DFT results

gaseous SnMe3 | ωB97M-V//PBE0-D3(BJ) | ground-state spin multiplicity (2S+1) 2